First-principles data

- 4H-silicon carbide, N–P complex (N_C–P_C), 4H, charge state +1, S = 1/2, hh configuration on the C sublattice, approx. C1 symmetry: DD-PBE0 on HSE06 geometries (remark: sensitive to the k-mesh) net spin on all the C atoms 0.26 electrons, net spin on all the N atoms 0.05 electrons, net spin on all the P atoms 0.02 electrons, net spin on all the Si atoms 0.68 electrons
- beta-silicon nitride (P6₃/m, hexagonal), Si-site C, spin-1/2 center with charge -3 and roughly C1 symmetry: HSE (remark: this charge is never the stable one) net spin on all the C atoms 0.69 electrons, net spin on all the N atoms 0.22 electrons, net spin on all the Si atoms 0.09 electrons
- diamond cubic silicon, C–vacancy pair (C_Si–V_Si), charge state +1, total spin 1/2, approximate point group C3v: PBEsol on HSE06 geometries (remark: sensitive to the k-mesh) net spin on all the C atoms 0.31 electrons, net spin on all the Si atoms 0.69 electrons
- diamond (carbon), substitutional Cl impurity, charge state +2, total spin 1/2, approximate point group C3v: HSE net spin on all the C atoms 0.82 electrons, net spin on all the Cl atoms 0.18 electrons
- m-hafnia, C–C complex (C_O–C_O), q = -1, S = 1/2, 4-fold and 3-fold coordinated O sites with mean Hf–O distances of 2.20 and 2.08 Å, approximate C1 symmetry: DD-PBE0 on HSE06 geometries net spin on all the C atoms 0.61 electrons, net spin on all the Hf atoms 0.23 electrons, net spin on all the O atoms 0.16 electrons